Calculated properties

Formula; System; Theory; Remark; Result
gaseous TaCl5(PH3); name: pentachloro(phosphine)tantalum; ωB97M-V//ωB97X-D3(BJ); -; "Ta(5d) character of the attached electron's orbital at the anion's equilibrium geometry 66 %; Cl(3p) character of the attached electron's orbital at the anion's equilibrium geometry 24 %; portion of the geometry-optimised anion's extra-electron orbital falling outside the shells occupied in the free atoms 7 %; r_rms (added-electron orbital, anion at its optimized geometry) 1.8 Å"
gaseous Ta(OMe)5; name: pentamethoxotantalum; ωB97M-V//ωB97X-D3(BJ); the ion is at best metastable; "Ta(5d) character of the attached electron's orbital at the anion's equilibrium geometry 78 %; O(2p) character of the attached electron's orbital at the anion's equilibrium geometry 10 %; portion of the geometry-optimised anion's extra-electron orbital falling outside the shells occupied in the free atoms 6 %; r_rms (added-electron orbital, anion at its optimized geometry) 1.5 Å"